Computed values

We ran DFT (r2SCAN) on tetragonal MnV2O4 in I41/amd and found that its ΔEf is -2.48 eV atom⁻¹.

We ran HSE06 with spin-orbit coupling where it matters, averaged at 300 K, over all directions on the barium platinum sulfide BaPt2S3 in P41212 and found that its avg. mh* at the HSE06 level is 1.33 m_0.

When Ba6 O1 Si2 in P21/c is calculated with DFT (r2SCAN), the largest site-resolved magnetic moment is 0.03 μ_B and the Js is 0.00 T.

When La4As2Br3 in P-3m1 is calculated with optB86b-vdW, the ΔEf is -1.72 eV atom⁻¹.